Computed values

[GAM] Hf2PdAg3 intermetallic (P4mm, #99), point defect Pt_Pd, site fraction 1/4 (remark: doubtful: it includes the strain energy of another functional's geometry): substitution energy = -0.56 eV
[DFT-PBEsol] Ti4SnSiN2 (P-6m2, #187), point defect C_N, site fraction 1/8: substitution energy = 1.56 eV
[DFT-HSE06] Pd7SnP2Te2 (I4/mmm, #139), point defect Cl_Te, site fraction 1/4: substitution energy = 0.35 eV
[DFT-PBEsol] stannite Cu2HgGeS4 (I-42m, #121), point defect Cd_Cu, site fraction 1/8: substitution energy = 0.39 eV
[DFT-r2SCAN] barium nickel bismuth oxide (Ba2NiBiO6) (Fm-3m, #225), point defect Mn_Ni, site fraction 1/4: substitution energy = -3.80 eV
[DFT-HSE06] Hf4GeC2Bi (P-6m2, #187), point defect Sb_Ge, site fraction 1/4: substitution energy = 0.17 eV
[PET-MAD-S 1.6 (machine-learned potential)] palladium indium germanide (Pd5In2Ge) (Pbam, #55), point defect Zn_In, site fraction 1/8: substitution energy = 0.19 eV
[DFT-r2SCAN] Au7Ag3Sn2 intermetallic (P2/m, #10), point defect Bi_Sn, site fraction 1/4: substitution energy = 0.42 eV